Within r2SCAN meta-GGA, La2MgNi3Sn4 intermetallic [P-4m2, #115] is found to have an optical reflectivity R at 450 nm of 44 %, an optical reflectivity R at 550 nm of 47 %, an optical reflectivity R at 633 nm of 46 % and an optical reflectivity R at 650 nm of 46 %.